At the mBEEF level, AlLa2Mg in P4/mmm shows a density of states within about 0.2 eV of the Fermi energy of 0.776 states/eV per atom and a mean magnitude of the group velocity on the Fermi surface of 2.639 10⁵ m/s. At the MACE-MPA-0 (machine-learned potential) level, hexagonal CrSi2 (uniaxial strain ε = +1.5% along [11-20]) shows an E_strain of 2.580 meV/atom and a longitudinal stress in uniaxial tension (+) or compression (−) of 4.597 GPa. At the optB86b-vdW+SOC level, CrHfPt4 in Pmmm (remark: not the ground state) shows a magnetic moment of 0.32 μB per atom. At the r2SCAN level, SrMg2AsBi in P3m1 (remark: without LO-TO splitting) shows a highest optical phonon frequency at Γ of 260 1/cm.